Computed values

* non-defect Si-O bond near the interface of a-SiO2 covered by a-ZrO2, 1.4 Å into the amorphous SiO2 from interface 1, total charge 0, reaction: Si-O + H2 → Si-H + H-O: RPBE + transition-state theory with a kT/h prefactor (remark: one path at one site in one model; the products have a lower arrangement; not checked against measurements) log10 of the zero-point-corrected reverse rate per second (at 125 °C) 0.9, log10 of the zero-point-corrected reverse rate per second (at 400 °C) 6.0
* an isolated pair of neutral Ar and Ca atoms, lowest electronic state found, spin-unrestricted: scalar-relativistic ωB97M-V (remark: unlike r2SCAN's) net number of unpaired spins (0.2 Å apart) 0.00, net number of unpaired spins (0.25 Å apart) 0.00
* antipolar Pbca-ZrO2 with 6.25% of the host cations replaced by gallium and 6.25% by tantalum, 0 GPa, Zr28Ga2Ta2O64 quasirandom supercell, single configuration: r2SCAN+rVV10 effective coordination number of Ga 5.9, mean bond length of Ga 2.056 Å, effective coordination number of Zr 6.8, mean bond length of Zr 2.146 Å, effective coordination number of Ta 6.7, mean bond length of Ta 2.047 Å
* GaSe-like GaTe monolayer supported by a monolayer of polar α-phase In2Se3, 1×1 on 1×1 cells, the polar layer strained to fit, the polar layer's dipole away from GaSe-type GaTe, which lies on its sixfold side: HSE06 on r2SCAN+rVV10 geometries (remark: not checked against measurements) calculated band gap 0.48 eV
* low-density a-InGaZnO4 model with ρ = 5.53 g·cm⁻³, Ga atom (neighbours O at 1.83, 1.84 and 1.86 Å; nearest metal In at 2.94 Å; 1.67 Å from the defect) with the most spin in its sphere at an O vacancy (charge +1; the missing O was bonded to 2 In, 1 Ga and 1 Zn; nearest metals Ga at 1.7 Å, Zn at 2.0 Å, In at 2.5 Å, In at 2.9 Å and Ga at 3.2 Å): LAK on r2SCAN geometries (remark: a learned potential made the glass; this form is never the stable one in HSE06) net s spin on the atom (in its PAW sphere) 0.071 electrons, net p spin on the atom (in its PAW sphere) 0.080 electrons, net d spin on the atom (in its PAW sphere) 0.013 electrons
* 4-atom copper nucleus on α-cristobalite SiO2(101) bearing 4.9 single (non-geminal) silanols per nm², no reaction with the surface: rev-vdW-DF2 (remark: the same calculation in r2SCAN+rVV10 missed its lab check; the flat form isn't level) energy of the heaped or upright form less the flat-lying form 0.09 eV
* neutral He atom interacting with a neutral Xe atom in vacuum, lowest-energy state found, μ > 0 for Xe(δ+) polarity: scalar-relativistic r2SCAN dipole moment (0.8 Å apart) 1.79 D, dipole moment (0.9 Å apart) 0.50 D, dipole moment (1 Å apart) -1.03 D, dipole moment (1.1 Å apart) -2.42 D, dipole moment (1.2 Å apart) -2.95 D, dipole moment (1.3 Å apart) -2.76 D
* amorphous HfO2 on amorphous SiO2 (model 2), Si atom (bonded to 4 O at 1.60 to 1.64 Å; 5.7 Å into the amorphous SiO2 from the interface) in a stack: r2SCAN ΔSCF on HSE06 geometries (remark: atoms' shifts narrowly missed their lab check; one small model of the interface; the frozen core made Si's shifts 12% too large in test molecules) core-level Si 2p binding-energy shift (relative to the mean line inside the amorphous SiO2) 0.19 eV
* Ce-doped tetragonal ZrO2 (P42/nmc) with 18.8% of the cation sites substituted, 0 GPa, Zr26Ce6O64 quasirandom supercell, single configuration: DFT-LDA (remark: the same calculation in r2SCAN+rVV10 missed its lab check) mean static permittivity (at fixed strain) 37.0, lowest principal static permittivity (at fixed strain) 25.8, middle principal static permittivity (at fixed strain) 41.2, highest principal static permittivity (at fixed strain) 43.9
* gaseous TeHPh, name: hydrido(phenyl)tellurium: B2GP-PLYP-D3(BJ)//ωB97X-D3(BJ) (remark: not checked against measurements; the ion is at best metastable) adiabatic electron affinity -0.14 eV, anion vertical detachment energy 0.55 eV
* lone nickel atom on a free-standing one-layer 1T-ZrS2 membrane with two S vacancies, one in each face and as near each other as possible: rev-vdW-DF2 on r2SCAN+rVV10 geometries (remark: not checked against measurements; the empty opening is metastable) barrier to pass through the sheet from where it lands 1.30 eV
* gas-phase DEA reaction e⁻ + CdF → Cd + F⁻: B2GP-PLYP-D3(BJ)//ωB97X-D3(BJ) (remark: not checked against measurements) thermochemical threshold energy at 0 K -0.90 eV